Simulation summary

PBEsol run on Sr2YRuO6 (space group P4/mmm) finished: average volume per atom = 14.0 A^3/atom